Compound, Case, Method, Remark, IR band intensity per simulation cell (electric field along the surface normal) [km/mol]
bare ruthenium (0001) substrate, "band of the antisymmetric C-H stretch of CH3 bonded to three Ru (2 modes per cell) at the reacting site after the step NMe2* → NMe* + CH3* (earlier: NMe2 is adsorbed alone), 1.0 nm² surface cell", r²SCAN+rVV10, not checked against measurements; the product may have lower forms, 0.1
bare Si(001) slab with the (2×1) reconstruction, "band of the antisymmetric Si-H stretch of SiH2 bonded to Ge and Si (one mode per cell) at the reacting site after the step Si2H6(g) → Si2H5* + H* (at neighbouring atoms of two dimers in one row (bare Si and bare Ge)), 2.4 nm² surface cell", rev-vdW-DF2, not checked against measurements; the product may have lower forms, 0.3